According to r2SCAN+rVV10, a surface Si atom (bonded to 3 Si, and to V of the adsorbate; 0.1 Å below the adsorbate-free surface's top heavy atom) beside the adsorbed product of the step Si-H* + VOCl3 → Si-VOCl2* + HCl on (2×1)-reconstructed Si(100) surface with each dimer atom capped by one H (adsorption density 0.85 nm⁻²) (remark: the product may have lower forms) has a shortest Si–Si bond of 2.35 Å, a d_max(Si–Si) of 2.41 Å and a bond length between surface Si and adsorbate V of 2.48 Å.